Calculated properties

1. InAl3O6 in R3, -1% biaxial strain in the (0001) plane: MACE-MPA-0 (machine-learned potential) volume per atom 9.6 Å³ per atom